Ni<sub>2</sub>PdFe [R3m, #160] by LDA → density of states within about 0.2 eV of the Fermi level 1.222 states/eV per atom, mean Fermi velocity 2.633 10⁵ m/s, spin polarisation near the Fermi level -66.84 %, largest spin moment on one atom 2.654 μB
Al<sub>5</sub>GaSb<sub>6</sub> [Pm, #6], +2.25% shear strain between [010] and [100] by LAK → calculated smallest direct gap 1.309 eV
Cu<sub>3</sub>Ni<sub>2</sub> [C2/m, #12] by PBEsol → volume 10.9 Å³ per atom
GaIn<sub>2</sub>ScN<sub>4</sub> [Cmmm, #65], +2.4% biaxial strain in the (001) plane, other dimensions held by PBE → energy relative to the unstrained cell 14.20 meV/atom, mean in-plane stress, positive in tension 7.478 GPa
Fe2CoCu [Cmmm] by TPSS → magnetic moment 1.64 μB per atom
ReTaS<sub>2</sub>Te<sub>2</sub> [P3m1, #156] by optB88-vdW → formation energy -0.42 eV per atom
TiHfSr<sub>2</sub>O<sub>6</sub> [P4/m, #83], -0.75% biaxial strain in the (001) plane by PBE → hole mass (harmonic mean over directions) 1.264 m_e, energy relative to the unstrained cell 1.517 meV/atom, mean in-plane stress, positive in tension -2.265 GPa
SiZrO<sub>4</sub> [I-4m2, #119], -3.6% biaxial strain in the (001) plane by LDA → calculated smallest direct gap 3.250 eV
NbHfCN [P4/mmm, #123], +0.5% biaxial strain in the (001) plane by PBEsol → volume 11.3 Å³ per atom
GaCo<sub>3</sub>Mn<sub>3</sub>Ge [P4mm, #99] by PBEsol → calculated band gap 0.00 eV
InAlO3 [R32], on the lattice of InGaO3 by PBE → mean distance to the nearest neighbour 2.036 Å, mean distance from the Al site to its 6 nearest neighbours 2.016 Å
HfSnPb<sub>2</sub>O<sub>6</sub> [R3m, #160], -3% uniaxial strain along [11-20] by PBE → lattice constant a 5.863 Å, lattice constant c 14.70 Å, density 9.389 g/cm³, mean distance to the nearest neighbour 2.130 Å, shortest distance from O to its first shell of neighbours 2.025 Å, longest distance from O to its first shell of neighbours 2.165 Å
δ-Al<sub>3</sub>Pd<sub>2</sub>, +3% biaxial strain in the (11-20) plane by MEAM (force field) → volume 15.2 Å³ per atom
AgCoGdB<sub>2</sub> [I-4m2, #119], at 4 GPa by PBEsol → volume 12.2 Å³ per atom
boron nitride (BN) [P-6m2, #187], +3% biaxial strain in the (0001) plane, other dimensions held by GFN1-xTB (tight binding) → energy relative to the unstrained cell 51.21 meV/atom, mean in-plane stress, positive in tension 27.46 GPa
MnCr<sub>2</sub>As<sub>3</sub> [P-3m1, #164] by PBEsol (remark: doubtful: the run may have ended in a false, metastable or unconverged electronic or spin state) → density of states within about 0.4 eV of the Fermi level 1.198 states/eV per atom, spin polarisation near the Fermi level 0.47 %, largest spin moment on one atom 2.281 μB
InTi [P4/mmm, #123], +1.5% uniaxial strain along [100], other dimensions held by LAK → density of states within about 0.2 eV of the Fermi level 0.663 states/eV per atom, mean Fermi velocity 4.345 10⁵ m/s
Cu<sub>3</sub>CdO<sub>4</sub> [P3m1, #156] by PBE+U → density of states within about 0.2 eV of the Fermi level 0.393 states/eV per atom, spin polarisation near the Fermi level -76.45 %, largest spin moment on one atom 0.717 μB
caesium bromide (CsBr) [Pm-3m, #221], on the lattice of TlBr by r2SCAN → hole mass (harmonic mean over directions) 0.838 m_e, shear modulus (Hill average) 21.42 GPa, Young's modulus (Hill average) 55.64 GPa, elastic constant C11 63.72 GPa, elastic constant C12 37.37 GPa; vs lab value: unstrained CsBr (cubic, Pm-3m): shear modulus = 8.8 GPa (polycrystal, 293 K), Young's modulus = 23 GPa (polycrystal, 293 K)
AuPd<sub>6</sub>Al [P4/mmm, #123] by SevenNet-0 (machine-learned potential) → shear modulus (Hill average) 31.71 GPa, Young's modulus (Hill average) 88.97 GPa, elastic constant C11 170.2 GPa, elastic constant C12 143.6 GPa, elastic constant C13 142.1 GPa, elastic constant C33 176.2 GPa
Mn<sub>4</sub>LaMg<sub>3</sub>O<sub>12</sub> [Im-3, #204] by PBE+U → formation energy -2.48 eV per atom
ordered Ta<sub>0.5</sub>Nb<sub>0.5</sub>Al<sub>3</sub> [P4/mmm, #123] by PBEsol → lattice constant a 3.823 Å, lattice constant c 8.531 Å, density 5.803 g/cm³, mean distance to the nearest neighbour 2.703 Å
Pt<sub>3</sub>Co<sub>2</sub>Si<sub>10</sub> [I4/mmm, #139], at 3 GPa by r2SCAN → lattice constant a 3.836 Å, lattice constant c 28.96 Å, density 7.670 g/cm³, mean distance to the nearest neighbour 2.360 Å, shortest distance from Si to its first shell of neighbours 2.301 Å, longest distance from Si to its first shell of neighbours 2.712 Å
elemental iron (Fe) [Im-3m, #229], -0.8% biaxial strain in the (001) plane by LDA → density 8.964 g/cm³, mean distance to the nearest neighbour 2.378 Å, shortest distance from Fe to its first shell of neighbours 2.378 Å, longest distance from Fe to its first shell of neighbours 2.378 Å, strain normal to the (001) plane 0.945 %; vs lab value: unstrained Fe (α, Im-3m): density = 7.87 g/cm³
ZnMgSSe [P3m1, #156] by LDA → formation energy -0.99 eV per atom
Hf3MoN4 [Cmmm] by PET-OMat-S (machine-learned potential) → shear modulus (Hill average) 116.9 GPa, Young's modulus (Hill average) 306.8 GPa, Poisson's ratio (Hill average) 0.312, longitudinal speed of sound in a polycrystal 5.822 km/s, transverse speed of sound in a polycrystal 3.043 km/s, elastic Debye temperature 451.6 K
TaZrBa<sub>2</sub>O<sub>6</sub> [P4/mmm, #123] by MACE-MPA-0 (machine-learned potential) → bulk modulus 152 GPa
CuAgCl<sub>2</sub> [R3m, #160] by GFN1-xTB (tight binding) → electron effective mass 0.69 electron masses
alpha-dicobalt silicide, spins ferromagnetic by LDA (remark: doubtful: it includes the strain energy of another functional's geometry) → formation energy -0.45 eV per atom; vs lab value: Co2Si (Pnma): formation enthalpy = -115 kJ/mol (298 K)
AlIn<sub>2</sub>P<sub>2</sub>As [P3m1, #156] by PBE → volume 25.4 Å³ per atom
wurtzite gallium(III) antimonide by PET-OMat-S (machine-learned potential) → volume 30.0 Å³ per atom
MoSSe [P-3m1, #164] by LDA → volume 18.1 Å³ per atom